DFT results

compound & symmetry & case & functional & theoretical bandgap energy [eV] \\
\hline
GaMg & P-6m2, #187 & (11-20) facet, t$_{film}$ = 7.9 Å & HSE06 & 0.00 \\
PScSr & P4/nmm, #129 & - & r2SCAN & 0.00 \\